Calculations on SnIr$_{2}$SrSb(100) surface (space group P4/nmm, no. 129) (6.6-Å-thick slab) with PBEsol yield an electronic DOS in a window of about ±0.2 eV centered on the Fermi energy of 0.602 states/eV per atom.